MoTe2, neutral v_Mo center in a sheet, 36-atom cell, Te-rich
functional: GGA-PBE
ΔEf: 1.68 eV

Sc6MgCdC2 [Fm-3m], Ga substituting for Mg, 1 in 4
functional: GGA-PBEsol
remark: doubtful
mean density of states in a window of roughly ±0.4 eV centred on EF: 0.878 states/eV per atom